Calculated properties

hexagonal YGaO3 (P63cm, no. 185), selenium-on-oxygen substitution (site 3 of 4), substitution level 1/18 / DFT-r2SCAN / ΔE_sub: 4.4 eV